DFT results

| Compound | Space group | Case | Method | Remark | Result |
|---|---|---|---|---|---|
| rubidium superoxide | - | (100)-cut slab, t ≈ 10 Å, outermost Rb atoms replaced with Cs | DFT (PBEsol) | - | WF 3.5 eV |
| ZrTi₂Nb₃Ni₉ | P1 | - | MACE-MPA-0 (machine-learned potential) | - | cell volume per atom 14 Å³ per atom |
| WCr | - | (001)-cut slab, t ≈ 12 Å, outermost W atoms replaced with Mo | hybrid DFT (HSE06) | - | calculated band-gap energy 0.0 eV |
| Zr₃VS₈ | R-3m | 2D form, layer count 1 | rVV10 | - | formation enthalpy -1.4 eV atom⁻¹ |
| sodium nickel oxide (100) | Pmmn | 11.2 Å thin film | DFT (PBEsol) | - | DOS near EF (about ±0.2 eV) 0.515 states/eV per atom; electron spin polarization in an energy window around EF -41.21 %; highest spin magnetic moment among all atomic sites 1.377 μB |
| RbC2O2 | P-1 | N substituting for C, 1 in 12 | hybrid DFT (HSE06) | - | calculated largest gap near EF 2.187 eV; calculated electronic gap between occupied and empty levels 2.187 eV; cell spin magnetic moment 1 μB; highest spin magnetic moment among all atomic sites 0.256 μB |
| GeSi₂C₂Sn | P6₃mc | substitutional arsenic on the tin site, on 1 of 8 sublattice sites | N12 | - | DOS near EF (about ±0.4 eV) 0.167 states/eV per atom |
| cubic potassium hexafluorogermanate (110) | - | 11.6 Å thin film | HISS | - | calculated lowest direct bandgap 9.716 eV |
| ZrRu₂Si₂ (100) | I4/mmm | 8.1 Å thin film | r²SCAN+SOC | - | WF 4.7 eV |
| Mo3VS5Se3 | Pm | neutral V-on-Se antisite (site 2 of 3), 24-atom cell | HSE06+D3(BJ) | doubtful | cell spin magnetic moment 1 μB; highest spin magnetic moment among all atomic sites 2.289 μB |
| TiVS₄ | I4₁md | - | DFT (PBEsol) | - | cell volume per atom 18 Å³ per atom |
| Hf₄TiSSe₉ | Cm | 2D form, layer count 1 | r²SCAN+D3(BJ) | - | formation enthalpy -1.4 eV atom⁻¹ |
| BaPr₂CuO₅ | P4/mbm | substitutional fluorine on the oxygen site (4-fold site), on 1 of 20 sublattice sites | DFT (PBEsol) | - | energy of substitution -0.9 eV |
| MnOF₂ (010) | P2₁/c | 7.4 Å thin film | DFT (PBEsol) | - | specific surface energy 0.2 J/m² |
| BaZnInGa₂ | Imm2 | - | DFT (r2SCAN) | - | DOS near EF (about ±0.2 eV) 0.347 states/eV per atom |
| ZrCoSi (100) | Pnma | 9.6 Å thin film | hybrid DFT (HSE06) | - | DOS near EF (about ±0.2 eV) 0.371 states/eV per atom |